DFT results

r2SCAN gives an O atom (bonded to 2 In and 2 Zn; 3.56 Å from the defect) at an O vacancy (charge +2; the missing O was bonded to 1 In, 1 Ga and 1 Zn; nearest metals In at 2.2 Å, Zn at 2.2 Å, Ga at 2.8 Å, Zn at 3.1 Å and In at 3.5 Å) in amorphous InGaZnO4 of low density (5.24 g/cm³) (remark: such values missed their lab check; a learned potential made the glass; includes a lasting rearrangement of the glass) an electric quadrupole coupling constant C_Q of the O-17 nucleus of -3.21 MHz and a quadrupole asymmetry parameter η of 0.72.